Calculated properties

r²SCAN predicts that Dy₂SiO₄Se (Pbcm) has a strongest infrared line of 946 cm-1, a strongest infrared line's intensity of 966 km/mol, a total infrared intensity of 5980 km/mol and a highest polar longitudinal frequency of 1001 cm-1.
r²SCAN gives beta-Rb₂CO₃ (Pnma) a strongest infrared line of 1409 cm-1, a strongest infrared line's intensity of 1358 km/mol, a total infrared intensity of 3098 km/mol and a highest polar longitudinal frequency of 1498 cm-1.
r²SCAN gives NaMgCl3 (R-3) a strongest infrared line of 247 cm-1, a strongest infrared line's intensity of 575 km/mol, a total infrared intensity of 997 km/mol and a highest polar longitudinal frequency of 363 cm-1.
r²SCAN predicts that La₄O₄SeS₂ (Amm2) has a strongest infrared line of 284 cm-1, a strongest infrared line's intensity of 2236 km/mol, a total infrared intensity of 8183 km/mol and a highest polar longitudinal frequency of 515 cm-1.
r2SCAN and HSE06 gives BaRu2O6 (Pbam) a strongest infrared line of 538 cm-1, a strongest infrared line's intensity of 7099 km/mol, a total infrared intensity of 24253 km/mol and a highest polar longitudinal frequency of 816 cm-1.
r²SCAN gives α-NaVO₃ a strongest infrared line of 674 cm-1, a strongest infrared line's intensity of 1779 km/mol, a total infrared intensity of 3595 km/mol and a highest polar longitudinal frequency of 1027 cm-1.
r²SCAN predicts that Bi2B8O15 (P21) has a strongest infrared line of 1259 cm-1, a strongest infrared line's intensity of 3271 km/mol, a total infrared intensity of 26107 km/mol and a highest polar longitudinal frequency of 1558 cm-1.
r2SCAN+rVV10 and HSE06 gives Mg₄MnSe₅ (Cm) a strongest infrared line of 277 cm-1, a strongest infrared line's intensity of 710 km/mol, a total infrared intensity of 2595 km/mol and a highest polar longitudinal frequency of 341 cm-1.
r²SCAN gives BaSr2Y6O12 (P-6) a strongest infrared line of 267 cm-1, a strongest infrared line's intensity of 5551 km/mol, a total infrared intensity of 17341 km/mol and a highest polar longitudinal frequency of 614 cm-1.
r²SCAN gives La2NCl3 (Ibam) a strongest infrared line of 333 cm-1, a strongest infrared line's intensity of 1660 km/mol, a total infrared intensity of 3926 km/mol and a highest polar longitudinal frequency of 549 cm-1.
r²SCAN predicts that wurtzite-derived Zn₂PN₃ has a strongest infrared line of 974 cm-1, a strongest infrared line's intensity of 1355 km/mol, a total infrared intensity of 6197 km/mol and a highest polar longitudinal frequency of 1095 cm-1.
r2SCAN+U and HSE06 gives Mn₄Ta₂O₉ (P-3c1) a strongest infrared line of 589 cm-1, a strongest infrared line's intensity of 2776 km/mol, a total infrared intensity of 13171 km/mol and a highest polar longitudinal frequency of 770 cm-1.
r2SCAN+rVV10 and r2SCAN predicts that Cs₂PdCl₄ (P4/mmm) has a strongest infrared line of 315 cm-1, a strongest infrared line's intensity of 180 km/mol, a total infrared intensity of 360 km/mol and a highest polar longitudinal frequency of 326 cm-1.
r2SCAN and HSE06 predicts that glaserite-type K₃YbV₂O₈ has a strongest infrared line of 757 cm-1, a strongest infrared line's intensity of 6661 km/mol, a total infrared intensity of 11218 km/mol and a highest polar longitudinal frequency of 1013 cm-1.
r2SCAN+rVV10 and r2SCAN predicts that PtCr₂O₈ (C2/m) has a strongest infrared line of 753 cm-1, a strongest infrared line's intensity of 5638 km/mol, a total infrared intensity of 10752 km/mol and a highest polar longitudinal frequency of 1096 cm-1.
r²SCAN gives LaCuO₃ (Ama2) a strongest infrared line of 581 cm-1, a strongest infrared line's intensity of 965 km/mol, a total infrared intensity of 2921 km/mol and a highest polar longitudinal frequency of 678 cm-1.